Simulation summary

a-InGaZnO<sub>4</sub> model prepared by cooling at 270 K/ps, O atom (neighbours Zn at 1.89 Å (which has 4 O), Zn at 1.94 Å (4 O), Zn at 2.08 Å (5 O), In at 2.11 Å (6 O)), melt-quench model no. 7, without defects, 1 eV smearing, energy calibration from the experimental ZnO peak position by LAK with a full core hole on r2SCAN geometries (remark: not checked against measurements; a learned potential made the glass) → oxygen K-edge photoabsorption cross section at peak 1 of 4 0.83 Mb, O K-edge XANES peak height (absolute cross section, 2nd of 4 peaks) 0.76 Mb, O K-edge absorption cross section at the 3rd of 4 peaks 0.95 Mb, photoabsorption cross-section σ at O K-edge peak 4 of 4 0.46 Mb